DFT results

Formula; Symmetry; Case; Functional; Remark; Result
trigonal BaCaCu2Si2; #164; point defect Ca_i^{×}, 24-atom cell, chemical potentials of the pure elements; PET-OMat-S (machine-learned potential); -; formation energy 2.2 eV
monoclinic Ag11SnP4Se16; #8; -; HSE06; -; "calculated largest eigenvalue gap in the neighborhood of the Fermi level 0.719 eV; calculated gap between the highest occupied and lowest unoccupied levels 0.000 eV"
Mn8CN; Fm-3m; -; r2SCAN; -; "near-Fermi-level density of states (DOS, window half-width ≈ 0.4 eV) 0.821 states/eV per atom; degree of spin polarisation around EF -46.75 %; max. atomic spin moment ms 3.970 Bohr magnetons; alloy formation enthalpy from the Pm-3m parent compounds Mn4N and Mn4C 2.509 meV atom⁻¹"
rhombohedral Sr3BiO6; #148; point defect V_Sr^{×}, 40-atom supercell; r2SCAN; -; near-Fermi-level density of states (DOS, window half-width ≈ 0.4 eV) 1.044 states/eV per atom
orthorhombic Tl2Pd3Se4; #69; -; LAK; -; calculated Eg^dir 0.704 eV
LaCoAl6; P4/mmm; -; SCAN+rVV10; -; near-Fermi-level density of states (DOS, window half-width ≈ 0.4 eV) 0.364 states/eV per atom
trigonal TaPt2S2Se4; #156; point defect Ta_Pt^{×} (next to 3 S and 3 Se), 36-atom cell, chemical potentials of the pure elements; PET-MAD-S 1.6 (machine-learned potential); doubtful: it includes the strain energy of another functional's geometry; formation energy -1.2 eV
Al2BAs3; Imm2; (010) surface, 17.1 Å film; HSE12; -; electron affinity χ 3.8 eV
monoclinic Pt3Pd7; #12; -; MS-PBEl; doubtful: it includes the strain energy of another functional's geometry; heat of formation 0.0 eV per atom
tetragonal NaAlSe2(110) slab; #122; 11.7-Å-thick slab; revTPSS; -; electron affinity χ 2.7 eV
ScPt2In; -; thin (110)-oriented layer, ca. 7 Å thick, outermost indium exchanged for cadmium; HSE12s+SOC; -; near-Fermi-level density of states (DOS, window half-width ≈ 0.2 eV) 0.336 states/eV per atom
WC-type ZrSe; P-6m2; (11-20) surface, 15.9 Å film; HSE06; -; valence band maximum below the vacuum level 3.4 eV
tetragonal RhNi4Al5(110) slab; #123; 4.1-Å-thick slab; HSE06; -; near-Fermi-level density of states (DOS, window half-width ≈ 0.2 eV) 0.512 states/eV per atom
Ru2Ni2Cu3; R3m; -; r2SCAN; -; heat of formation 0.2 eV per atom
monoclinic CaBi2O4; #12; -; PBEsol; -; average distance from Bi to its 3 nearest neighbors 2.209 angstrom
trigonal PdNi2InSb; #156; -; PBEsol; without LO-TO splitting; highest-frequency Γ mode without LO–TO splitting 275 cm-1